Computed values

[HSE06-D3(BJ)//r2SCAN+rVV10] F-terminated Si(111) with one F per top-layer Si atom, etch step (*Si)3Si• + CH3F(g) → (*Si)3SiF + CH3(g) (the dangling bond taking F from CH3F), 1.15 nm² surface cell (remark: not checked against measurements): E_ads before reaction (negative = bound) = -0.24 eV, reaction energy at infinite separation of both reactants and products = -0.70 eV, ΔE_rxn (separated reactants → adsorbed products, before desorption) = -0.81 eV, reaction energy of the product desorption step = 0.11 eV
[transition-state theory on r2SCAN+rVV10] a-HfO2 with a surface OH coverage of 6.7 per nm², bis(2,4-dimethylpentadienyl)ruthenium adsorbed, 1.19 nm² supercell (remark: not checked against measurements; one patch of a glass that a learned potential made): k_B T² d ln k_des/dT for molecular desorption at 250 °C = 1.37 eV, log10(A_des / s⁻¹) for molecular desorption at 250 °C = 17.9, log10 of the molecular desorption rate constant in s⁻¹ at 150 °C = 1.5, log10 of the molecular desorption rate constant in s⁻¹ at 250 °C = 4.7, log10 of the molecular desorption rate constant in s⁻¹ at 350 °C = 6.8, log10 of the molecular desorption rate constant in s⁻¹ at 450 °C = 8.3
[r2SCAN meta-GGA] alpha-quartz silicon dioxide, sulfur-sulfur pair (SO–SO), charge 0, atom: S with 2 Si at 2.07 to 2.09 Å, part of the defect: S Bader charge q (ground state) = -1.38 e
[r2SCAN meta-GGA] (302)[010] STGB in rutile TiO2 (remark: from thin grains and few k-points, so it can be tenths of an eV off; the two grains' band edges are offset, which narrows the gap; may depend on the cell's size; a lower structure may exist; the boundary is a wide layer): E_HO − E_VBM(bulk) = -0.15 eV, lowest empty level referenced to the bulk CBM = 0.10 eV
[transition-state theory on optB88-vdW//r2SCAN+rVV10] Cu(111) (clean surface), reaction CoCp2 → Co(C5H5)* + C5H5* (CoCp2 = bis(cyclopentadienyl)cobalt) at a full inhibitor layer of butanethiol (bound by BuSH → C4H9S* + ½ H2; 6.1 per nm²), supercell area 1.48 nm², p_gas = 10 Pa (remark: not checked against measurements; a surface atom is drawn up, over an unknown barrier; from a constrained structure, not a true saddle; with estimated vibrations): Arrhenius activation energy of the reaction from the adsorbed state at 250 °C = 3.00 eV, log10 of the rate constant from the adsorbed state in s⁻¹ at 250 °C = -16.2, lg of the reactive collision probability at the surface at 250 °C = -29.0
[ωB97X-D3(BJ)] TaCl4···SiCl4 product complex formed by gas-phase abstraction from TaCl5 by SiCl3, spin multiplicity 2: r(Ta–Cl) of the scissile bond = 2.85 angstrom, Mayer bond order of the Ta–Cl bond broken in the reaction = 0.21, silicon–chlorine distance for the bond that the reaction forms = 2.05 angstrom, silicon-chlorine bond order from Mayer analysis for the bond that the reaction forms = 1.12
[ωB97M-V/SMD//B3LYP-D4] Ge–H bond rupture by F⁻(aq) in the Ge model cluster Ge(GeH3)(OH)2–H, explicit solvation by 3 further H2O, 1 mol dm⁻³ etchant, by an associative mechanism (remark: this method missed its lab check): relative electronic energy of the product complex (separated reactants set to zero) = -40.7 kJ/mol
[ωB97M-V/SMD//B3LYP-D4 with no outer waters] aqueous conversion of [Ca(HO2)(OH)(H2O)5] (distorted pentagonal bipyramidal, singlet, ligand bound by 1 OH, protonated at coordinated O) to [Ca(HO2)(OH)(H2O)4] (pentagonal bipyramidal, singlet, ligand bound by 1 O and 1 OH, protonated at coordinated O), balanced by liquid water; ligand, in any protonation state: peroxide (remark: not checked against measurements): standard Gibbs free energy change at 25 °C = -0.7 kJ/mol
[PBE0-D3(BJ)/SMD//B3LYP-D4] SiH2(SiH3)-Cl + OH⁻ (Si-Cl cleavage in water, cluster model of halogen-etched Si), explicit solvation by 3 extra waters, 1 molar etchant, direct channel, not via an adduct (remark: this method missed its lab check; no saddle was found, so a constrained structure stands in for it; in ωB97M-V/SMD it lies below a neighboring minimum, so is no barrier from that side): free-energy barrier from the separated reactants for Si–O bond formation and Si–Cl bond cleavage with hydrogen transfer at 25 °C = 30.0 kJ/mol
[ωB97M-V/SMD//B3LYP-D4] water-induced Ge–N bond breaking at an oxidized germanium nitride surface under aqueous conditions (cluster model: Ge(OH)3-NHGe(OH)3), 3 additional explicit water molecules, pure water, associative mechanism (remark: this method missed its lab check): product-complex free energy at 25 °C, referenced to the free reactants = -5.5 kJ/mol
[rev-vdW-DF2] Ru(0001) with adsorbed SiI4 and no other surface species or termination layer, coverage 0.99 per nm², reacted: split into Si (on Ru) and 4 × I (on Ru), 4 I-Si bonds opened (remark: the same calculation in r2SCAN+rVV10 missed its lab check): ΔE_ads, reactive, from the gas phase (exothermic < 0) = -8.15 eV
[r2SCAN meta-GGA] titanium disilicide (TiSi2) in Fddd, no. 70, unsupported 0.41-nm-thick nanosheet with (010) faces, made, a < b < c, 6 atomic layers thick, both surfaces Si-terminated, cut 0.72 Å above the next Ti plane, T = 300 K, transport along [100] (remark: not checked against measurements; partly reconstructed from the ideal cut; very sensitive to the Fermi level): ballistic-limit G/W (chemical potential shift Δμ = -0.2 eV) = 1.47 G₀/nm, ballistic-limit G/W (chemical potential shift Δμ = -0.1 eV) = 1.23 G₀/nm, ballistic-limit G/W (chemical potential shift Δμ = +0.1 eV) = 2.08 G₀/nm, ballistic-limit G/W (chemical potential shift Δμ = +0.2 eV) = 2.91 G₀/nm
[r2SCAN with semicore states] amorphous In-Ga-Zn-O (In:Ga:Zn = 2:2:1), In atom (bonded to 6 O at 2.12 to 2.33 Å), pristine, quenched model 2 (remark: such values missed their lab check, which had only other elements; a learned potential made the glass; the sign means little, as η is near 1): indium-115 quadrupolar coupling C_Q = 152 MHz
[optB88-vdW//rev-vdW-DF2] MoSi2(s) formation via Mo(C6H6)2(g) + 4 SiH3Cl(g) → MoSi2(s) + 2 C6H6(g) + 2 SiCl2(g) + 6 H2(g) (remark: this method missed its lab check, putting depositions too far uphill): ZPE-uncorrected reaction energy (electronic energies only) = -0.33 eV, Gibbs free energy change at 200 °C for gaseous reactants and products each at 1 bar = -3.49 eV, Gibbs free energy change at 300 °C for gaseous reactants and products each at 1 bar = -4.09 eV, Gibbs free energy change at 400 °C for gaseous reactants and products each at 1 bar = -4.70 eV
[rev-vdW-DF2] Ir(C2H5)F5 on the Al/Ir-terminated (110) surface of IrAl: d(F_ads–Al_surf), shortest = 1.74 angstrom, d(F_ads–Ir_surf), shortest = 2.26 angstrom, Ir-C bond length of the adsorbed species = 2.04 angstrom, C–C bond length in the adsorbate = 1.52 angstrom, longest Ir-F bond length in the adsorbate = 2.36 angstrom
[r2SCAN molecular dynamics] adsorbate-free W(100), one impact of a neutral 15 eV He atom, incident along the normal, on a line that passes 0.55 Å from W at the top and 1.49 Å from W 1.5 Å below the top, slab at 0 K (remark: one trajectory, not a mean): kinetic energy of the remaining atoms at the end of the simulation (99 fs) = 0.24 eV, final potential energy gain after 99 fs = 0.59 eV, total energy absorbed by the damping that represents the bulk at the final time of 99 fs = 0.01 eV